{"compound": "monoclinic CaYO2Cl", "space_group": "C2/m", "system": "substitutional S impurity at the Cl site, 1 in 6", "method": "DFT-r2SCAN", "cell spin magnetic moment [Bohr magnetons]": 1, "maximum local spin moment [Bohr magnetons]": 0.695}
{"compound": "geikielite (MgTiO3)", "space_group": "R-3", "system": "substitutional Bi impurity at the Ti site, 1 in 8", "method": "r2SCAN+D3(BJ)", "cell spin magnetic moment [Bohr magnetons]": 1, "maximum local spin moment [Bohr magnetons]": 0.171}
{"compound": "monoclinic niobium oxide Nb2O5", "space_group": "C2/m", "system": "substitutional Co impurity at the Nb site, 25% Co", "method": "vdW-DF-cx", "cell spin magnetic moment [Bohr magnetons]": 2, "maximum local spin moment [Bohr magnetons]": 1.069}
{"compound": "palmierite-type Ba3V2O8", "system": "substitutional Zr impurity at the Ba site (6-fold site), 16.7% Zr", "method": "DFT-HSE06", "cell spin magnetic moment [Bohr magnetons]": 2}
{"compound": "rhombohedral lanthanum cobalt nickel oxide La2CoNiO6", "space_group": "R-3", "system": "substitutional Mn impurity at the Ni site, 1 in 4", "method": "DFT-r2SCAN", "cell spin magnetic moment [Bohr magnetons]": 13.06, "maximum local spin moment [Bohr magnetons]": 2.949}
{"compound": "monoclinic Ge2N2O", "space_group": "Cm", "system": "substitutional Ta impurity at the Ge site, 1 in 12", "method": "DFT-PBEsol", "remark": "doubtful: it relaxed to a cell whose proportions differ from the given one's by over 8%", "cell spin magnetic moment [Bohr magnetons]": 0.924, "maximum local spin moment [Bohr magnetons]": 0.253}
{"compound": "2H-YCuO2", "space_group": "P63/mmc", "system": "Br substituting for O, 1 in 16", "method": "vdW-DF2", "cell spin magnetic moment [Bohr magnetons]": 1.003, "maximum local spin moment [Bohr magnetons]": 0.156}
{"compound": "monoclinic AgGeSiP3", "space_group": "Cm", "system": "substitutional Fe impurity at the Ge site, 25% Fe", "method": "MS0", "remark": "doubtful", "cell spin magnetic moment [Bohr magnetons]": 0.804, "maximum local spin moment [Bohr magnetons]": 0.973}
{"compound": "ferroelectric LiNbO3", "space_group": "R3c", "system": "Ge substituting for Nb, 1 in 8", "method": "r2SCAN+D3(BJ)", "cell spin magnetic moment [Bohr magnetons]": 1, "maximum local spin moment [Bohr magnetons]": 0.246}
{"compound": "monoclinic Mn-Ga compound MnGa5", "space_group": "Cm", "method": "DFT-PBEsol", "cell spin magnetic moment [Bohr magnetons]": 5.645, "maximum local spin moment [Bohr magnetons]": 1.395}
{"compound": "Mg5Zn3O8", "space_group": "I4/mmm", "system": "Cu substituting for Mg (site 2 of 2), 1 in 10", "method": "PBEsol+U", "cell spin magnetic moment [Bohr magnetons]": 1, "maximum local spin moment [Bohr magnetons]": 0.637}
{"compound": "monoclinic calcium tungsten oxide Ca2WO5", "space_group": "C2", "system": "substitutional Ag impurity at the Ca site, 1 in 8", "method": "DFT-r2SCAN", "cell spin magnetic moment [Bohr magnetons]": 1, "maximum local spin moment [Bohr magnetons]": 0.419}
{"compound": "rhombohedral magnesium scandium molybdenum oxide MgSc2MoO6", "space_group": "R3", "system": "neutral O interstitial, 40-atom cell", "method": "r2SCAN+rVV10", "cell spin magnetic moment [Bohr magnetons]": 6, "maximum local spin moment [Bohr magnetons]": 1.151}
{"compound": "tetragonal BaMgAsF", "space_group": "P4/nmm", "system": "substitutional Ge impurity at the As site, 1 in 8", "method": "DFT-PBEsol", "remark": "doubtful", "cell spin magnetic moment [Bohr magnetons]": 0.333, "maximum local spin moment [Bohr magnetons]": 0.096}
{"compound": "orthorhombic indium copper hafnium selenide InCuHfSe3", "space_group": "Cmcm", "system": "substitutional Pb impurity at the In site, 1 in 6", "method": "DFT-r2SCAN", "remark": "doubtful: the moment doesn't fit the electron count, so bands are partly filled on this k-mesh", "cell spin magnetic moment [Bohr magnetons]": 0.880, "maximum local spin moment [Bohr magnetons]": 0.078}
{"compound": "rhombohedral NaGeP", "space_group": "R3m", "system": "neutral P vacancy, 48-atom cell", "method": "DFT-r2SCAN", "remark": "doubtful", "cell spin magnetic moment [Bohr magnetons]": 0.500, "maximum local spin moment [Bohr magnetons]": 0.045}
{"compound": "rhombohedral lanthanum yttrium scandium oxide La2YScO6", "space_group": "R3", "system": "substitutional Ti impurity at the La site (site 2 of 2), 1 in 6", "method": "DFT-PBEsol", "cell spin magnetic moment [Bohr magnetons]": 1, "maximum local spin moment [Bohr magnetons]": 0.704}
{"compound": "orthorhombic zirconium oxide ZrO2", "space_group": "Pca21", "system": "substitutional In impurity at the Zr site, 1 in 8", "method": "DD-RSH-CAM", "cell spin magnetic moment [Bohr magnetons]": 1}
{"compound": "tetragonal rubidium chromium hydride Rb2CrH5", "space_group": "P4/mmm", "system": "substitutional Ni impurity at the Cr site, 1 in 4", "method": "DFT-r2SCAN", "remark": "not the ground state", "cell spin magnetic moment [Bohr magnetons]": 10, "maximum local spin moment [Bohr magnetons]": 2.507}
{"compound": "cubic Ag4TeO4S", "space_group": "P213", "system": "substitutional I impurity at the S site, 1 in 4", "method": "BEEF-vdW", "cell spin magnetic moment [Bohr magnetons]": 0.998, "maximum local spin moment [Bohr magnetons]": 0.153}
{"compound": "cubic rubidium magnesium manganese fluoride Rb2MgMnF6", "space_group": "Fm-3m", "system": "neutral F vacancy, 40-atom cell", "method": "DFT-r2SCAN", "cell spin magnetic moment [Bohr magnetons]": 19, "maximum local spin moment [Bohr magnetons]": 4.441}
{"compound": "TiS3", "space_group": "P21/m", "system": "Re substituting for Ti, 1 in 8", "method": "DFT (LDA)", "remark": "doubtful", "cell spin magnetic moment [Bohr magnetons]": 0.000, "maximum local spin moment [Bohr magnetons]": 0.000}
{"compound": "monoclinic titanium manganese oxide TiMnO4", "space_group": "P21/c", "system": "substitutional N impurity at the O site (next to 1 Mn and 2 Ti), 1 in 24", "method": "DFT-PBEsol", "cell spin magnetic moment [Bohr magnetons]": 1, "maximum local spin moment [Bohr magnetons]": 2.361}
{"compound": "tetragonal HfGeO4", "space_group": "I41/a", "system": "substitutional vanadium impurity at the Ge site, 1 in 4", "method": "DFT-PBEsol", "cell spin magnetic moment [Bohr magnetons]": 1, "maximum local spin moment [Bohr magnetons]": 0.756}